DFT results

Cs2SnI4Cl2 (No. 139) | PBE | cell volume per atom 44.7 Å3/atom
In2NP(11-20) (No. 156), 7.6 Å thin film | PBE+D3(BJ) (remark: doubtful: it includes the strain energy of another functional's geometry) | surface formation energy 0.63 J/m^2
Pb3SnO4 (No. 6), two-dimensional crystal, 2 ML | PBE0@PBE | computed Eg^dir 3.234 eV
C40 niobium disilicide(0001), 8.8 Å thin film | PBEsol | vacuum work function 4.06 eV [measured: NbSi2 (P6222): work function = 4.34 eV]
beta-strontium disilicide(110) (No. 141), 4.7 Å thin film | PBEsol | vacuum work function 3.04 eV
SnAsSe3 (No. 148), two-dimensional crystal, 2 ML | HSE06@PBE | IP 5.41 eV
Sn3N2P2 (No. 11), carbon-for-phosphorus substitution (C(P)) (5-fold site), 1/8 substitution | r2SCAN (remark: doubtful) | DOS within ~0.4 eV of EF 0.114 states/eV per atom
Pb4S3Se (R-3m), Au substituting for Pb (next to 6 S), 25% Au | optB88-vdW | computed largest eigenvalue gap in the neighborhood of the Fermi level 0.809 eV | computed energy gap between occupied and unoccupied states 0.000 eV
2H-tungsten telluride (No. 194), two-dimensional crystal, 3 ML | rev-vdW-DF2 | IP 4.87 eV
InGa2Al3PN5 (No. 8) | PBE | energy relative to the composition-weighted average of InGa2Al3P6 and InGa2Al3N6 in their P1 forms 192.3 meV/atom
Ba3Al2Si2(010) (No. 71), 10.0 Å thin film | PBEsol | average distance from each atom to its closest neighbor 2.855 Å | extent of the slab's atomic coordinates along the surface normal 8.193 Å | smallest interatomic separation 2.494 Å
NaSbN2 (No. 122) | PET-MAD-S 1.6 (machine-learned potential) | compression modulus 69 GPa
Janus SnSSe, neutral tin self-interstitial (Sn(i)), biaxially strained by +0.8% in the (0001) plane, supercell of 27 atoms, pure-element chemical potentials | LDA (remark: doubtful: it includes the strain energy of another functional's geometry) | ΔEf 0.29 eV
SnSi7 (No. 25), neutral tin vacancy defect (Vac(Sn)), Si-rich environment, 32 atoms per supercell | r2SCAN (remark: doubtful: it includes the strain energy of another functional's geometry) | ΔEf 3.66 eV
delta-TiH2 (Fm-3m), Hf substituting for Ti, 1 in 16 | LDA | DOS within ~0.4 eV of EF 0.468 states/eV per atom
orthorhombic calcium hydride, neutral interstitial fluorine atom (F(i)), supercell of 24 atoms | PW91 (remark: doubtful) | total spin moment per cell 1 Bohr magnetons | maximum site-projected spin moment 0.080 Bohr magnetons